Simulation summary

| Formula | Space group | Method | E_f [eV per atom] |
|---|---|---|---|
| SrPbZnReO6 | I-4 | r²SCAN | -1.94 |